First-principles data

| crystal | space group | functional | remark | γ$_{surf}$ [J/m^2] |
|---|---|---|---|---|
| barium indate (1 1 0) | Ima2 | r²SCAN+rVV10 | may be polar | 1.45 |